Computed values

Mo3Cr2MnB4 (molybdenum chromium manganese boride) (space group Amm2) by r2SCAN => worst-axis resistivity scaling figure of merit ρ_0 × λ 29.3 ×10⁻¹⁶ Ω m²
TiRu4Al3 intermetallic (space group I4/mmm) by r2SCAN (remark: metallic, and in good metals electrons carry most of the heat) => K/G 1.97, longitudinal elastic wave velocity (v_l) 6.78 km s⁻¹, transverse sound velocity 3.73 km s⁻¹, average sound velocity 4.16 km s⁻¹, θ_Debye 519 K, minimum lattice thermal conductivity 1.4 W m⁻¹ K⁻¹
GdRh2In intermetallic (space group P4/mmm) by r2SCAN => magnetic moment 1.76 μB per atom
Ta2CuZn3 intermetallic (space group P63/mmc) by r2SCAN => worst-axis resistivity scaling figure of merit ρ_0 × λ 14.2 ×10⁻¹⁶ Ω m², current spin polarisation P -4 %